Fe4SiGe3 [Im-3m] by r²SCAN -> density of electronic states g(E) within roughly 0.4 eV on either side of the Fermi level 0.410 states/eV per atom, G_VRH 66.25 GPa, VRH Young's modulus 181.0 GPa, ΔE_mix vs. Pm-3m FeSi and Pm-3m FeGe 31.38 meV per atom, ν (Hill average) 0.366, speed of sound (longitudinal, polycrystalline) 6.024 km s⁻¹
Hf2TiPd2Ni2Sb4 [#1], point defect Co_Ni (site 1 of 2), 1/6 substitution by r2SCAN+rVV10 -> substitutional energy 0.4 eV
RbScS2, (11-20) film, about 10 Å thick, with Na for the outermost Rb by HISS -> computed lowest direct band-gap energy E_dir 3.022 eV
La3ScSn12 [#123], point defect V_Sn[0] (site 5 of 5), vs. pure elements, 32 atoms/cell by AM05 (remark: doubtful: it includes the strain energy of another functional's geometry) -> energy of formation 0.8 eV
ScZr2Zn5(100) surface [#139], slab thickness = 8.9 Å by r²SCAN -> work function Φ 4.0 eV
MgNi2Cu3(0001) surface [#166], slab thickness = 6.3 Å by HSE (remark: doubtful) -> density of electronic states g(E) within roughly 0.2 eV on either side of the Fermi level 0.394 states/eV per atom
Ti3Co2RuSi3 [Amm2] by SevenNet-0 (machine-learned potential) -> G_VRH 47.13 GPa, VRH Young's modulus 130.4 GPa, highest Gamma-point phonon wavenumber of the calculated cell 403.5 cm^-1, ν (Hill average) 0.384, speed of sound (longitudinal, polycrystalline) 6.383 km s⁻¹, S-wave velocity of the polycrystalline material 2.775 km s⁻¹
CaThBr6 [Pmma] by HSEsol+SOC -> computed lowest direct band-gap energy E_dir 3.074 eV
Nb4CrN5(100) surface [#87], slab thickness = 6.9 Å by HSE (remark: doubtful: the result may have an error that comes from the set-up or the analysis) -> maximum local spin moment 2.982 μ_B
Sc8Ta(001) surface [#139], slab thickness = 9.0 Å by GGA-PBEsol -> work function Φ 3.2 eV
CdHg2Zn3Te6 [#8], point defect Hg_i[0], 36-site supercell by HSE -> computed widest band gap in the vicinity of the Fermi level 0.777 eV, computed HOMO-LUMO gap 0.777 eV
PdNi3N [#12], point defect V_Ni[0] (site 2 of 3), 30-site supercell by GGA-PBEsol -> density of electronic states g(E) within roughly 0.4 eV on either side of the Fermi level 1.199 states/eV per atom
Y2SiMoO8 [C2], neutral Mo-on-Y antisite (site 1 of 2), 24-atom cell by DD-RSH-CAM -> computed HOMO-LUMO gap 2.344 eV, total spin magnetic moment of the cell 3 μ_B, maximum local spin moment 2.537 μ_B
Ru3Rh4Co7 [#156] by MGGAC -> density of electronic states g(E) within roughly 0.4 eV on either side of the Fermi level 1.026 states/eV per atom, spin polarization near the Fermi level -20.30 %, maximum local spin moment 2.053 μ_B
RuPt2Ni2Al5 [P4mm] by r²SCAN -> density of electronic states g(E) within roughly 0.4 eV on either side of the Fermi level 0.370 states/eV per atom
copper aluminum selenide [#84] by DD-RSH-CAM -> computed widest band gap in the vicinity of the Fermi level 4.565 eV, computed HOMO-LUMO gap 4.565 eV; vs observed: CuAlSe2 (chalcopyrite, I-42d): band gap = 2.67 eV
WMoPt2 [Pm], Re substituting for Mo (next to 2 Mo, 8 Pt and 2 W), 1 in 8 by GGA-PBEsol -> substitutional energy 0.3 eV
Ca2MnTaO6 [#11], point defect V_Ca[0] (site 2 of 2), 40-site supercell by r²SCAN -> average outward displacement of the defect's nearest neighbors 0.129 Å, maximum displacement of a host atom from its unrelaxed position 0.229 Å
Mg2MnI6 [#162] by r2SCAN+SOC (remark: doubtful) -> hole effective mass (harmonic mean over directions) 0.716 m_0
AuNiSb(110) surface [#216], slab thickness = 6.4 Å by r2SCAN+rVV10 (remark: doubtful) -> density of electronic states g(E) within roughly 0.2 eV on either side of the Fermi level 0.536 states/eV per atom
BaIr2Sn2 [#67], point defect Ni_Ir (4-fold site), 1/12 substitution by optB88-vdW -> density of electronic states g(E) within roughly 0.4 eV on either side of the Fermi level 0.648 states/eV per atom
MgY2Rh3 [P-3m1] by rev-vdW-DF2 -> computed bandgap energy 0.0 eV
La3FeAl3Si2 [P31m] by WC -> density of electronic states g(E) within roughly 0.4 eV on either side of the Fermi level 0.595 states/eV per atom
Cr3N2, slab model of the (0001) surface, ≈7 Å thick, N → P substitution at the outermost N sites by HSE -> work function Φ 5.5 eV
RaRhF6(11-20) surface [#166], slab thickness = 3.8 Å by r²SCAN -> E_vac − E_VBM 7.0 eV
ZrTi3CrC5 [R3m], neutral C vacancy (site 5 of 5), 40-atom cell, from the pure elements by GGA-PBEsol -> energy of formation -0.4 eV
TiRh5Ga4(110) surface [#123], slab thickness = 4.2 Å by r²SCAN -> surface energy 1.7 J/m2
Ti3NbRu4(110) surface [#123], slab thickness = 10.8 Å by GGA-PBEsol -> density of electronic states g(E) within roughly 0.2 eV on either side of the Fermi level 0.710 states/eV per atom
Ti3CrN4 [R-3m] by mBEEF -> density of electronic states g(E) within roughly 0.4 eV on either side of the Fermi level 0.338 states/eV per atom, spin polarization near the Fermi level -18.21 %, maximum local spin moment 2.536 μ_B
CrMnFeGa [#216] by DFT-LDA -> density of electronic states g(E) within roughly 0.4 eV on either side of the Fermi level 1.032 states/eV per atom
Y8C3N [#166] by GGA-PBEsol -> density of electronic states g(E) within roughly 0.4 eV on either side of the Fermi level 0.811 states/eV per atom, G_VRH 30.80 GPa, VRH Young's modulus 80.36 GPa, elastic tensor component C11 153.7 GPa, elastic tensor component C12 53.02 GPa, elastic tensor component C13 25.13 GPa
Ti3Nb3Ge2Si(10-10) surface [#189], slab thickness = 5.9 Å by HSE12s (remark: doubtful: it includes the strain energy of another functional's geometry) -> surface energy 2.6 J/m2